We ran r²SCAN+rVV10 on NiIrGa$_2$ [P2$_1$] and found that its enthalpy of formation is -0.42 eV/atom.
We ran HSE on CoSc$_9$Ga$_2$Ta$_3$Nb$_9$O$_{48}$ [P1] and found that its theoretical band gap is 3.20 eV.
When a (100)-oriented wurtzite-derived zinc antimony nitride surface is calculated with r²SCAN, the specific surface energy is 1.21 J/m².
We ran r²SCAN on a (11$\bar{2}$1)-oriented GeSi$_{11}$C$_{12}$ surface [P31m] (remark: may be polar) and found that its specific surface energy is 3.43 J/m².
We ran r²SCAN0 on Sr$_{15}$AcBiHf$_{15}$O$_{48}$ [P1] and found that its net magnetization is 0.00 μB per atom.
We ran RPBE on the (001) surface of KMo5SeS9 [P-1] (slab: large) and found that its H adsorption energy (RPBE) is 0.00 eV, its adsorption energy of OH calculated with the RPBE functional is 1.18 eV and its ΔE(*H) − ΔE(*OH) (GGA-RPBE) is -1.18 eV.
We ran r²SCAN+rVV10 on Be$_2$BPN$_4$ [Pmn2$_1$] and found that its enthalpy of formation is -1.22 eV/atom.
When a (110)-oriented Cu$_2$HgGeSeS$_3$ surface [Cm] is calculated with r²SCAN, the specific surface energy is 0.42 J/m².
When trimanganese silicide (Mn$_3$Si) [I4mm] is calculated with r²SCAN, the enthalpy of formation is -0.22 eV/atom. In the lab, Mn3Si (Fm-3m) shows a formation enthalpy of -136.8 kJ/mol.
We ran r²SCAN+rVV10 on Se$_7$S$_2$ [C2] and found that its theoretical density is 4.33 g/cm^3, its formation energy ΔE$_{cp}$ relative to the most competing phases is 17 meV per atom and its E$_{coh}$ is 2.77 eV/atom.
When Sc$_4$Ge$_7$Cl [Cmcm] is calculated with GGA-PBEsol, the bulk elastic modulus is 85 GPa.
When Zr$_6$HgAl$_6$C$_9$Sb$_2$ [R$\bar{3}$m] is calculated with r²SCAN+rVV10, the enthalpy of formation is -0.61 eV/atom.
We ran r²SCAN on FeCo$_5$ [Cmmm] and found that its largest site-resolved magnetic moment is 2.99 μB, its magnetic polarization J is 2.17 T, its unsigned degree of spin polarisation at E$_F$ is 65 % and its energy change from FM to the most stable non-FM ordering is 100 meV per magnetic atom.
We ran r²SCAN+rVV10 on Ca$_3$Mg$_2$Se$_5$ [I$\bar{4}$] and found that its mean atomic volume is 23.6 A^3/atom.
When RaBiO$_3$ [Pm$\bar{3}$m] is calculated with r²SCAN+rVV10, the theoretical density is 9.48 g/cm^3, the E$_{coh}$ is 4.57 eV/atom and the density of states at the Fermi level is 0.163 per eV per atom.
We ran r²SCAN on LaTh2Ru3 [P2/c] and found that its theoretical density is 11.14 g/cm^3, its E$_{coh}$ is 6.18 eV/atom and its density of states at the Fermi level is 0.65 per eV per atom.